First-principles data

1. NaAuRe2O8 (I-4): revPBE (remark: doubtful) harmonic average of the effective mass of holes over crystal directions 3.110 m0